DFT results

We ran PBE0-D3(BJ) on the gas-phase reaction Al(C2H5)2(MeCp) → AlH(C2H5)(MeCp) + C2H4 and found that its magnitude of the transition state's imaginary frequency is 597 cm-1, its C-H distance in the transition state (breaking bond) is 1.755 Å, its Al-C distance in the transition state (breaking bond) is 2.181 Å and its Al-H distance in the transition state (forming bond) is 1.675 Å.

When the gas-phase reaction Ta(vinyl)F4 → TaHF4 + C2H2 is calculated with PBE0-D3(BJ), the magnitude of the transition state's imaginary frequency is 387 cm-1, the C-H distance in the transition state (breaking bond) is 1.792 Å, the Ta-C distance in the transition state (breaking bond) is 2.444 Å and the Ta-H distance in the transition state (forming bond) is 1.786 Å.

We ran PBE0-D3(BJ) on the gas-phase reaction IrF6 + NH3 → IrF5(NH2) + HF and found that its magnitude of the transition state's imaginary frequency is 240 cm-1, its N-H distance in the transition state (breaking bond) is 1.710 Å, its Ir-F distance in the transition state (breaking bond) is 2.563 Å, its F-H distance in the transition state (forming bond) is 0.943 Å and its Ir-N distance in the transition state (forming bond) is 2.551 Å.

When the gas-phase reaction W(NEt2)5 → WH(NEt2)4 + EtN=CHMe is calculated with PBE0-D3(BJ), the magnitude of the transition state's imaginary frequency is 523 cm-1, the C-H distance in the transition state (breaking bond) is 1.790 Å, the W-N distance in the transition state (breaking bond) is 2.272 Å and the W-H distance in the transition state (forming bond) is 1.881 Å.

We ran PBE0-D3(BJ) on the gas-phase reaction ZnH(NEt2) → ZnH2 + EtN=CHMe and found that its magnitude of the transition state's imaginary frequency is 721 cm-1, its C-H distance in the transition state (breaking bond) is 1.636 Å, its Zn-N distance in the transition state (breaking bond) is 2.049 Å and its Zn-H distance in the transition state (forming bond) is 1.680 Å.

When the gas-phase reaction TiCp(NMe2)3 → TiCpH(NMe2)2 + MeN=CH2 is calculated with PBE0-D3(BJ), the magnitude of the transition state's imaginary frequency is 180 cm-1, the C-H distance in the transition state (breaking bond) is 1.855 Å, the Ti-N distance in the transition state (breaking bond) is 2.767 Å and the Ti-H distance in the transition state (forming bond) is 1.761 Å.

We ran PBE0-D3(BJ) on the gas-phase reaction GaCl2(StBu) → GaCl2(SH) + Me2C=CH2 and found that its magnitude of the transition state's imaginary frequency is 728 cm-1, its C-H distance in the transition state (breaking bond) is 1.167 Å, its S-C distance in the transition state (breaking bond) is 3.049 Å and its S-H distance in the transition state (forming bond) is 2.152 Å.

When the gas-phase reaction Sn(iPr)(NMe2)3 + HF → Sn(iPr)F(NMe2)2 + HNMe2 is calculated with PBE0-D3(BJ), the magnitude of the transition state's imaginary frequency is 199 cm-1, the F-H distance in the transition state (breaking bond) is 1.178 Å, the Sn-N distance in the transition state (breaking bond) is 2.148 Å, the N-H distance in the transition state (forming bond) is 1.225 Å and the Sn-F distance in the transition state (forming bond) is 2.822 Å.

We ran PBE0-D3(BJ) on the gas-phase reaction Sb(NMe2)3 + H2O → Sb(NMe2)2(OH) + HNMe2 and found that its magnitude of the transition state's imaginary frequency is 854 cm-1, its O-H distance in the transition state (breaking bond) is 1.275 Å, its Sb-N distance in the transition state (breaking bond) is 2.198 Å, its N-H distance in the transition state (forming bond) is 1.211 Å and its Sb-O distance in the transition state (forming bond) is 2.498 Å.

We ran PBE0-D3(BJ) on the gas-phase reaction Zr(NMe2)3(OiPr) → Zr(NMe2)3(OH) + propene and found that its magnitude of the transition state's imaginary frequency is 1805 cm-1, its C-H distance in the transition state (breaking bond) is 1.308 Å, its O-C distance in the transition state (breaking bond) is 2.036 Å and its O-H distance in the transition state (forming bond) is 1.353 Å.

We ran PBE0-D3(BJ) on the gas-phase reaction Si(tBu)4 → SiH(tBu)3 + Me2C=CH2 and found that its magnitude of the transition state's imaginary frequency is 946 cm-1, its C-H distance in the transition state (breaking bond) is 1.449 Å, its Si-C distance in the transition state (breaking bond) is 2.644 Å and its Si-H distance in the transition state (forming bond) is 1.597 Å.

We ran PBE0-D3(BJ) on the gas-phase reaction Ca(OEt)2 → Ca(OH)(OEt) + C2H4 and found that its magnitude of the transition state's imaginary frequency is 762 cm-1, its C-H distance in the transition state (breaking bond) is 1.701 Å, its O-C distance in the transition state (breaking bond) is 1.545 Å and its O-H distance in the transition state (forming bond) is 1.072 Å.

We ran PBE0-D3(BJ) on the gas-phase reaction SnH3(OMe) → SnH4 + HCHO and found that its magnitude of the transition state's imaginary frequency is 716 cm-1, its C-H distance in the transition state (breaking bond) is 1.388 Å, its Sn-O distance in the transition state (breaking bond) is 2.379 Å and its Sn-H distance in the transition state (forming bond) is 1.889 Å.

When the gas-phase reaction B(NEt2)3 → B(NHEt)(NEt2)2 + C2H4 is calculated with PBE0-D3(BJ), the magnitude of the transition state's imaginary frequency is 393 cm-1, the C-H distance in the transition state (breaking bond) is 1.848 Å, the N-C distance in the transition state (breaking bond) is 1.592 Å and the N-H distance in the transition state (forming bond) is 1.088 Å.

When the gas-phase reaction Al(CH3O)(CH3)2 → AlH(CH3)2 + HCHO is calculated with PBE0-D3(BJ), the magnitude of the transition state's imaginary frequency is 325 cm-1, the C-H distance in the transition state (breaking bond) is 2.317 Å, the Al-O distance in the transition state (breaking bond) is 2.045 Å and the Al-H distance in the transition state (forming bond) is 1.645 Å.

When the gas-phase reaction SiMe3(nBu) → SiHMe3 + C4H8 (C4H8: 1-butene) is calculated with PBE0-D3(BJ), the magnitude of the transition state's imaginary frequency is 626 cm-1, the C-H distance in the transition state (breaking bond) is 1.743 Å, the Si-C distance in the transition state (breaking bond) is 2.318 Å and the Si-H distance in the transition state (forming bond) is 1.618 Å.

When the gas-phase reaction Mo(MeCp)(CO)2(NO) + H2 → MoH(CO)2(NO) + MeCpH is calculated with PBE0-D3(BJ), the magnitude of the transition state's imaginary frequency is 1334 cm-1, the H-H distance in the transition state (breaking bond) is 1.175 Å, the Mo-C distance in the transition state (breaking bond) is 3.005 Å, the C-H distance in the transition state (forming bond) is 1.308 Å and the Mo-H distance in the transition state (forming bond) is 1.872 Å.

We ran PBE0-D3(BJ) on the gas-phase reaction Ag(dmap) + H2O → Ag(OH) + Hdmap (dmap: 1-dimethylamino-2-propoxo) and found that its magnitude of the transition state's imaginary frequency is 349 cm-1, its O-H distance in the transition state (breaking bond) is 1.130 Å, its Ag-O distance in the transition state (breaking bond) is 2.396 Å, its O-H distance in the transition state (forming bond) is 1.309 Å and its Ag-O distance in the transition state (forming bond) is 2.268 Å.

We ran PBE0-D3(BJ) on the gas-phase reaction Ti(C5Me5)(OMe)3 + NH3 → Ti(C5Me5)(NH2)(OMe)2 + MeOH and found that its magnitude of the transition state's imaginary frequency is 671 cm-1, its N-H distance in the transition state (breaking bond) is 1.344 Å, its Ti-O distance in the transition state (breaking bond) is 2.207 Å, its O-H distance in the transition state (forming bond) is 1.131 Å and its Ti-N distance in the transition state (forming bond) is 2.123 Å.

When the gas-phase reaction Hf(NHEt)(NMe2)3 → HfH(NMe2)3 + HN=CHMe is calculated with PBE0-D3(BJ), the magnitude of the transition state's imaginary frequency is 103 cm-1, the C-H distance in the transition state (breaking bond) is 2.151 Å, the Hf-N distance in the transition state (breaking bond) is 2.348 Å and the Hf-H distance in the transition state (forming bond) is 1.934 Å.

When the gas-phase reaction RhHBr2 → RhBr + HBr is calculated with PBE0-D3(BJ) (remark: a ground state's spin is unsure), the magnitude of the transition state's imaginary frequency is 99 cm-1, the Rh-H distance in the transition state (breaking bond) is 1.988 Å, the Rh-Br distance in the transition state (breaking bond) is 2.618 Å and the Br-H distance in the transition state (forming bond) is 1.521 Å.

When the gas-phase reaction AsH2(NH2) → AsH + NH3 is calculated with PBE0-D3(BJ), the magnitude of the transition state's imaginary frequency is 1594 cm-1, the As-H distance in the transition state (breaking bond) is 1.646 Å, the As-N distance in the transition state (breaking bond) is 2.056 Å and the N-H distance in the transition state (forming bond) is 1.357 Å.

When the gas-phase reaction ZnMe(NHiPr) → ZnHMe + HN=CMe2 is calculated with PBE0-D3(BJ), the magnitude of the transition state's imaginary frequency is 641 cm-1, the C-H distance in the transition state (breaking bond) is 1.669 Å, the Zn-N distance in the transition state (breaking bond) is 2.041 Å and the Zn-H distance in the transition state (forming bond) is 1.674 Å.

When the gas-phase reaction SiI3N(C(CH3)(NCH3))(CH3) → CH3NC(CH3)NCH2 + SiHI3 is calculated with PBE0-D3(BJ), the magnitude of the transition state's imaginary frequency is 522 cm-1, the C-H distance in the transition state (breaking bond) is 1.677 Å, the Si-N distance in the transition state (breaking bond) is 2.965 Å and the Si-H distance in the transition state (forming bond) is 1.538 Å.

We ran PBE0-D3(BJ) on the gas-phase reaction Zr(OEt)4 + H2S → Zr(OEt)3(SH) + EtOH and found that its magnitude of the transition state's imaginary frequency is 770 cm-1, its S-H distance in the transition state (breaking bond) is 1.558 Å, its Zr-O distance in the transition state (breaking bond) is 2.093 Å, its O-H distance in the transition state (forming bond) is 1.292 Å and its Zr-S distance in the transition state (forming bond) is 2.928 Å.

When the gas-phase reaction P(OEt)3 → PH(OEt)2 + MeCHO is calculated with PBE0-D3(BJ), the magnitude of the transition state's imaginary frequency is 394 cm-1, the C-H distance in the transition state (breaking bond) is 1.280 Å, the P-O distance in the transition state (breaking bond) is 2.083 Å and the P-H distance in the transition state (forming bond) is 1.708 Å.

We ran PBE0-D3(BJ) on the gas-phase reaction B(nBu)Cl2 → BHCl2 + C4H8 (C4H8: 1-butene) and found that its magnitude of the transition state's imaginary frequency is 230 cm-1, its C-H distance in the transition state (breaking bond) is 1.895 Å, its B-C distance in the transition state (breaking bond) is 1.795 Å and its B-H distance in the transition state (forming bond) is 1.218 Å.

We ran PBE0-D3(BJ) on the gas-phase reaction BH2Br → BH + HBr and found that its magnitude of the transition state's imaginary frequency is 402 cm-1, its B-H distance in the transition state (breaking bond) is 2.399 Å, its B-Br distance in the transition state (breaking bond) is 2.711 Å and its Br-H distance in the transition state (forming bond) is 1.426 Å.

When the gas-phase reaction Cu(hfac)(vtms) + H2 → CuH(vtms) + Hhfac (hfac: hexafluoroacetylacetonato, vtms: vinyltrimethylsilane) is calculated with ωB97M-V, the magnitude of the transition state's imaginary frequency is 570 cm-1, the H-H distance in the transition state (breaking bond) is 1.161 Å, the Cu-O distance in the transition state (breaking bond) is 3.001 Å, the O-H distance in the transition state (forming bond) is 1.125 Å and the Cu-H distance in the transition state (forming bond) is 1.577 Å.

When the gas-phase reaction Hacac → CH3CCC(CH3)O + H2O (Hacac: acetylacetone (enol)) is calculated with PBE0-D3(BJ), the magnitude of the transition state's imaginary frequency is 1316 cm-1, the C-H distance in the transition state (breaking bond) is 1.574 Å, the C-O distance in the transition state (breaking bond) is 1.603 Å and the O-H distance in the transition state (forming bond) is 1.125 Å.

When the gas-phase reaction VO(OiPr)3 → VO(OH)(OiPr)2 + propene is calculated with PBE0-D3(BJ), the magnitude of the transition state's imaginary frequency is 1332 cm-1, the C-H distance in the transition state (breaking bond) is 1.246 Å, the O-C distance in the transition state (breaking bond) is 2.214 Å and the O-H distance in the transition state (forming bond) is 1.451 Å.

We ran ωB97M-V on the gas-phase reaction AlEt2Cl + H2O → AlEt2(OH) + HCl and found that its magnitude of the transition state's imaginary frequency is 134 cm-1, its O-H distance in the transition state (breaking bond) is 1.629 Å, its Al-Cl distance in the transition state (breaking bond) is 2.693 Å, its Cl-H distance in the transition state (forming bond) is 1.353 Å and its Al-O distance in the transition state (forming bond) is 1.774 Å.